First-principles data

When LaY2InO [P4/mmm, tetragonal] is calculated with DFT-r2SCAN, the ΔH_f is -1.54 eV atom⁻¹.